Computed values

In2S3 [R-3] by r2SCAN shifted to the HSE06 gap => calculated absorption edge offset above E$_{g}$ 0.50 eV, energy at which direct absorption first reaches 10 per micrometre 2.90 eV, direct optical absorption coefficient α at λ = 589 nm 2.5 per μm, ideal solar cell efficiency for a 0.5 μm thick absorber with direct absorption only 19.1 %